r2SCAN run on a-Si0.66Zr0.19La0.15OxNy (N/(N+O) = 0.35) (remark: a learned potential made the glass) finished: static relative permittivity ε_r = 12.4